## BrLiO3 (R3m)
PBE results
formation energy: -0.44 eV per atom
experiment: BrLiO3 (phase not stated): formation enthalpy -356.4 kJ/mol (single crystal, 298 K)